DFT results

When tetragonal iron boride (Fe$_2$B) (space group #140) is calculated with r²SCAN, the magnetization M is 1.48 μB per atom. In the lab, it shows a saturation moment per atom of 1.28 μB (Al2Cu type, bulk magnetic measurements).

We ran GGA-PBE on a (10-10) film of CrTe (about 10 Å thick) and found that its magnetization M is 1.85 μB per atom.